Mo2 Nb1 W3 (Imma, orthorhombic); DFT (PBEsol) (remark: without LO-TO splitting); highest-frequency Γ mode without LO–TO splitting 265 cm^-1